SnPBr (P3m1) (with the lattice vectors of SnAsBr) was studied in rVV10, where its lowest optical phonon at the zone centre (negative if imaginary) equals 20.97 cm⁻¹.